| Crystal | Space group | Case | Theory | Remark | ²⁹Si Fermi contact term [MHz] | Axial spin-dipolar term b of the ²⁹Si A-tensor (A∥ = a<sub>iso</sub> + 2b) [MHz] |
|---|---|---|---|---|---|---|
| 4H-SiC | P6<sub>3</sub>mc | Mg dopant on a Si site paired with a Ti dopant on a Si site (Mg<sub>Si</sub>–Ti<sub>Si</sub>), 4H polytype, charge 0, spin 1, on the quasi-cubic site of Si and the quasi-cubic site of Si, about C1 symmetry, nucleus: Si with 4 C at 1.85 to 1.88 Å, 1.85 Å from the atom with the most spin | HSE06 | the ground state is unsure; the isotropic part lacks core polarization | 15.1 | 0.33 |